At the r2SCAN meta-GGA level, MgZr6Te2 in P-62m, no. 189 shows a modulus of elasticity in shear of 44.5 GPa, a Young's modulus of elasticity of 117 GPa, a Poisson's coefficient ν of 0.31, a mass per unit volume of 6.75 g cm⁻³, a bulk modulus of 103 GPa and an A^U of 0.12.

At the r2SCAN meta-GGA level, SrMgPdZn2 in Imm2 shows a shortest Pd–Zn bond length of 2.57 Å, a shortest Mg–Pd bond length of 2.64 Å and a shortest Sr–Pd bond length of 3.27 Å.

At the r2SCAN meta-GGA level, La2Ir2Al in Immm shows a reflectance at 450 nm of 48 %, a reflectance at 550 nm of 44 %, a reflectance at 633 nm of 47 % and a reflectance at 650 nm of 48 %.

At the r2SCAN meta-GGA level, Pd2Ag2Bi in C2/m, no. 12 shows a worst-axis resistivity scaling figure of merit ρ0 × λ of 20.5 ×10⁻¹⁶ Ω m².